compound, symmetry, case, theory, result, experiment
orthorhombic NbTe3, "Cmcm, no. 63", -, DFT (r2SCAN), E_form -0.41 eV per atom, -
Zn16Si16As15P16N, C2, no spin, r2SCANh, density 4.13 g/cm3, -
naldrettite (Pd2Sb), -, -, DFT (PBEsol), shear modulus 46 GPa; modulus of elasticity in tension 125 GPa, -
hexagonal Al4SiC4, -, -, "G₀W₀@r2SCAN, before the exciton", calculated G0W0 band gap without excitonic effects 2.20 eV, -
orthorhombic CsLuHgTe3, "Cmcm, no. 63", -, r2SCAN+rVV10, cell volume per atom 35.8 Å³ per atom, -
tetragonal InGaSb2, "I-42d, no. 122", -, r2SCAN+rVV10, compression modulus 51 GPa, -
tetragonal NaSr9Fe5Mo5O30, "I-4, no. 82", -, r2SCAN+U, density 5.57 g/cm3; formation energy with respect to competing phases 15 meV per atom; DOS(E_F) 0.06 per eV per atom, -
monoclinic K16Si7CSe8S16, "Cm, no. 8", -, hybrid DFT (HSE06), calculated E_g (with SOC) 2.98 eV, -
NiIr8, I4/mmm, "(301) surface, no spin", DFT (r2SCAN), surface energy per unit area 2.41 J/m2, -
monoclinic Ag12Zn12In11RuSe36, "Cm, no. 8", -, r2SCAN+rVV10, magnetization M 0.00 μB per atom, -
monoclinic Tl2Se2S, "P21/c, no. 14", -, r2SCAN+rVV10, shear modulus 10 GPa; modulus of elasticity in tension 25 GPa, -
Ti4TaGe3, I4/mcm, -, DFT (r2SCAN), cell volume per atom 16.1 Å³ per atom, -
zircon-type ZrSiO4, -, point defect H_i, "r2SCAN, against HSE06's band edges", donor transition level below the conduction band minimum 1.82 eV; E_A − E_V 4.63 eV; depth ΔE of the deepest defect level from the closer of E_c and E_v 1.82 eV; defect formation energy of the +1 hydrogen interstitial at the valence band edge with respect to gaseous H2 -1.88 eV, -
tetragonal LaNi2In2(213), "I4/mmm, no. 139", spin-unpolarized, r2SCAN+rVV10, surface energy per unit area 1.27 J/m2, -
AlB2-type hafnium diboride(11-22), -, -, DFT (r2SCAN), work function 3.92 eV, HfB2 (P6/mmm): work function 3.5 eV (thermionic emission)
BiNbO4, Pnna, interstitial Be, "the study of a defect (r2SCAN, against HSE06's band edges)", "E_form (mid-gap Fermi level, growth conditions favoring the defect) 0.01 eV; formation energy of the interstitial with the Fermi level at midgap, referenced to the pure element -3.47 eV", -
monoclinic Li3Bi3Si2O10, "Pc, no. 7", -, DFT (r2SCAN), cell volume per atom 13.2 Å³ per atom, -
Ca48Ge7BO64, Fm-3m, -, DFT (r2SCAN), calculated energy band gap 0.00 eV, -
monoclinic CdZn2S3, "Cc, no. 9", neutral point defect V_Zn, DFT (r2SCAN), ΔM_tot per vacancy 0.00 μ_B, -
SrNb2O6, P21/c, (10-1) surface, DFT (r2SCAN), surface energy per unit area 1.02 J/m2, -
CaPtZn, Pnma, (101) surface, DFT (r2SCAN), surface energy per unit area 0.92 J/m2, -
trigonal K3BiAs6Se12(0001), "P-3, no. 147", -, DFT (r2SCAN), ionization potential 4.60 eV, -
cubic CaZn3O4, "Pm-3m, no. 221", -, hybrid DFT (HSE06), calculated smallest direct gap 3.02 eV, -
orthorhombic (NO2)8NbSb7F48, "Immm, no. 71", -, hybrid DFT (HSE06), calculated energy band gap 5.74 eV, -